Computed values

We ran PET-OMat-S (machine-learned potential) on MgCdHg4S6 (Cm, no. 8) (-0.8% uniaxial deformation along [100]) and found that its atomic volume is 26 Å^3/atom.
When CuGaO2 (Pm, no. 6) is calculated with DFT-PBEsol, the E_f is -1.2 eV atom⁻¹.
We ran r2SCAN+rVV10 on NiPt4Al5 (P3m1, no. 156) and found that its density of states within about 0.2 eV of the Fermi energy is 0.383 states/eV per atom.
When Pb2NiF6 (P-3m1, no. 164) (same cell size and shape as Ba2NiF6) is calculated with WC, the net magnetic moment μ is 0.2 μ_B/atom.
When FeNiAl2 (P4/mmm, no. 123) is calculated with DFT-r2SCAN, the cell length a is 2.875 Å, the unit-cell parameter c is 5.602 Å, the density is 6.043 g/cm^3 and the nearest-neighbor distance averaged over all atoms is 2.452 Å.
We ran MS2 on Fr2AgCl6 (Fm-3m, no. 225) and found that its density of states within about 0.2 eV of the Fermi energy is 0.638 states/eV per atom.
When CrIr2Te4 (C2/m, no. 12) is calculated with PBEsol+DMFT, the largest screened d-shell local moment in the paramagnetic phase is 3.815 μB and the maximum instantaneous local moment of a d shell is 3.982 μB.
When cubic K2TeBr6 (-2% uniaxial deformation along [001]) is calculated with MGGAC, the calculated minimum direct energy gap is 2.761 eV.